Calculated properties

| Compound | Space group | Case | Functional | Remark | Calculated direct band gap [eV] |
|---|---|---|---|---|---|
| low-temperature orthorhombic sodium cyanide(0 0 1) slab | Pmmn | 19.4-Å-thick slab | HISS | - | 6.956 |
| PbCO$_2$Cl(1 1 0) slab | C2/m | 16.6-Å-thick slab | HSE12s | - | 4.738 |
| CaZnSbH(11$\bar{2}$0) slab | R$\bar{3}$m | 10.8-Å-thick slab | HISS+SOC | - | 1.756 |
| rubidium potassium niobium oxide RbK2NbO4 | I-42m | (100) slab, 14.8 Å film | DFT-r2SCAN | - | 3.423 |
| BiInSe3 | Pnma | (010) surface, 8.2 Å film | HSE12s | doubtful: the step to a band edge, which was taken from another method's bands, may not hold here | 2.234 |
| Al2GeSe | I-42d | (110) surface, 10.1 Å film | r2SCAN+rVV10 | - | 0.917 |
| HgZn$_4$S$_2$Te$_3$(11$\bar{2}$0) slab | R3m | 8.3-Å-thick slab | DFT-PBEsol | - | 1.426 |
| CaPb$_2$Br$_6$ | C2/m | ultrathin sheet, 2L | DFT-HSE06 | - | 4.194 |
| zinc tungstate (ZnWO$_4$) | - | (001)-oriented film, film thickness ca. 8 Å, Miller indices {101} referred to the underlying tetragonal lattice | HSE12 | - | 4.035 |
| TiS$_2$I$_2$ | C2/m | - | rVV10 | - | 0.640 |
| Al$_4$P$_3$As(11$\bar{2}$0) slab | P3m1 | 9.7-Å-thick slab | DFT-HSE06 | - | 2.575 |
| In$_5$NP$_3$As(0 1 0) slab | Cm | 8.1-Å-thick slab | HISS | - | 2.002 |
| HRhS$_2$ | Pmn2$_1$ | ultrathin sheet, layer count 1 | TPSS | - | 0.893 |
| RbLaS2 | R-3m | (11-20) surface, 6.4 Å film | GW (G0W0@r2SCAN) | - | 4.163 |
| Ag$_3$PTe$_4$(1 0 0) slab | Pmn2$_1$ | 13.0-Å-thick slab | DFT-PBEsol | - | 0.541 |
| PtSSe | P$\bar{3}$m1 | ultrathin sheet, layer count 1 | BEEF-vdW | - | 1.625 |